First-principles data

r2SCAN+SOC gives a neutral In-on-Se antisite in Zr4InC2Se in P-6m2 (32-atom cell) a DOS within ~0.4 eV of EF of 0.279 states/eV per atom.

DFT-LDA gives a neutral vacant O site (site 1 of 3) in Nb2O7Sr3 in I4/mmm (24 atoms/cell) a DOS within ~0.4 eV of EF of 0.427 states/eV per atom.

HSE06 hybrid DFT gives NaCl-type hafnium monocarbide a DOS within ~0.4 eV of EF of 0.100 states/eV per atom.

DFT-LDA gives Hg3PbTe4 in Pm-3m a DOS within ~0.4 eV of EF of 0.417 states/eV per atom, a VRH shear modulus G of 24.26 GPa, a VRH Young's modulus of 65.21 GPa, a largest normal-mode wavenumber at the simulation cell's Brillouin-zone center of 139.4 1/cm, a polycrystalline transverse sound velocity of 1.557 km s⁻¹ and a ΘD (elastic) of 172.8 K.

HSE06 hybrid DFT gives a substitutional Ni impurity at the Ru site (site 1 of 4) in ordered Ta0.75Nb0.25Ru in P4/mmm (12.5% Ni-doped) a DOS within ~0.4 eV of EF of 0.561 states/eV per atom.

GGA-PBEsol gives a substitutional Ag impurity at the Mg site in MgPPt5 in P4/mmm (1 out of 4) a DOS within ~0.4 eV of EF of 0.514 states/eV per atom.

GGA-PBEsol gives Ge4Mo2Si4TaW in Imm2 a DOS within ~0.4 eV of EF of 0.276 states/eV per atom and an excess enthalpy over a mechanical mixture of Amm2 WMoGe2Si2 and Amm2 TaMoGe2Si2 of 1.779 meV atom⁻¹.

r2SCAN meta-GGA predicts that a neutral vacant Rh site in Ga4PtRh in P4/mmm (48 atoms/cell) has a DOS within ~0.4 eV of EF of 0.422 states/eV per atom.

HSE06 hybrid DFT predicts that a neutral vacant Cu site in CuHf4Zn in P4/mcc (24 atoms/cell) has a DOS within ~0.4 eV of EF of 0.767 states/eV per atom.

TM predicts that Ta substituting for Sc in ScTe in P63/mmc (1 in 16) has a DOS within ~0.4 eV of EF of 0.691 states/eV per atom.

HSEsol predicts that In4Pd3Pt in R-3m has a DOS within ~0.4 eV of EF of 0.293 states/eV per atom.

HISS gives a neutral vacant Hf site in Al3HfNi4 in P4/mmm (32 atoms/cell) a DOS within ~0.4 eV of EF of 0.373 states/eV per atom.

GGA-PBEsol gives IrO3 in R-3c a DOS within ~0.4 eV of EF of 0.542 states/eV per atom.

r2SCAN+SOC predicts that a neutral Y interstitial in Y2PdAg in P4/mmm (32-atom cell) has a DOS within ~0.4 eV of EF of 0.657 states/eV per atom.

AM05 gives YPd4Zn8 in C2/m a DOS within ~0.4 eV of EF of 0.438 states/eV per atom.

DFT-LDA gives a neutral vacant Ga site in CuGaLaMg in F-43m (32 atoms/cell) a DOS within ~0.4 eV of EF of 0.456 states/eV per atom.

DFT-LDA gives a substitutional Sb impurity at the Se site (site 2 of 2) in PtSeTe in C2/m (1 out of 12) a DOS within ~0.4 eV of EF of 0.341 states/eV per atom.

HSE06 hybrid DFT predicts that a neutral vacant Co site (site 2 of 5) in Co7Ni5 in Pmm2 (36 atoms/cell) has a DOS within ~0.4 eV of EF of 0.295 states/eV per atom, a spin polarization near the Fermi level of -22.91 %, a total magnetic moment per cell of 51.59 μB and a largest atomic spin magnetic moment of 2.201 μB.

GGA-PBEsol predicts that neutral interstitial Y in La6S8Y in I4/mmm (30 atoms/cell) has a DOS within ~0.4 eV of EF of 0.493 states/eV per atom.

DFT-LDA predicts that a neutral H interstitial in Ag2SbSn in P2_1/m (32 atoms/cell) has a DOS within ~0.4 eV of EF of 0.362 states/eV per atom.

r2SCAN+D4 gives YbHg in Pm-3m (remark: doubtful: the average over energy may be far from the value at the Fermi level itself, and can even change the other way) a DOS within ~0.4 eV of EF of 4.947 states/eV per atom.

DFT-LDA gives Cu8In3Sn in Cm a DOS within ~0.4 eV of EF of 0.234 states/eV per atom.

r2SCAN+SOC predicts that AuIrRhZn3Zr3 in P3 has a DOS within ~0.4 eV of EF of 0.567 states/eV per atom.

WC predicts that CaNi2Zn3 in P6/mmm has a DOS within ~0.4 eV of EF of 0.493 states/eV per atom.

BEEF-vdW predicts that a substitutional Sb impurity at the W site (site 2 of 4) in C2SiW in R3m (25% Sb-doped) has a DOS within ~0.4 eV of EF of 0.359 states/eV per atom.

HISS gives CaLa6Te8 in I4/mmm (remark: doubtful) a DOS within ~0.4 eV of EF of 0.332 states/eV per atom.

r2SCAN meta-GGA gives a neutral vacant Al site in Al3Ge2NiSr3 in P31m (27 atoms/cell) a DOS within ~0.4 eV of EF of 0.448 states/eV per atom.

r2SCAN+D3(BJ) predicts that a substitutional Cl impurity at the C site in CSb2Ti6 in P-62m (1 out of 6) has a DOS within ~0.4 eV of EF of 0.839 states/eV per atom.

r2SCAN meta-GGA predicts that a neutral vacant Ta site (4-fold site) in C2SiTa4 in Cmcm (42 atoms/cell) has a DOS within ~0.4 eV of EF of 0.335 states/eV per atom.

HSE06 hybrid DFT predicts that InSe4Sn2 in I-42d has a DOS within ~0.4 eV of EF of 0.230 states/eV per atom.

MS0 gives Mg2Pd3Y in P4/mmm a DOS within ~0.4 eV of EF of 0.421 states/eV per atom.

SCAN+rVV10 gives a substitutional In impurity at the Zn site in Al2HfZn in P4/mmm (1 out of 8) a DOS within ~0.4 eV of EF of 0.261 states/eV per atom.